Simulation summary

r²SCAN run on Cs2MgSi4 (No. 23) finished: net magnetization = 0.00 μ_B/atom
GGA-PBE run on beryllium tungstate (No. 141) finished: net magnetization = 0.00 μ_B/atom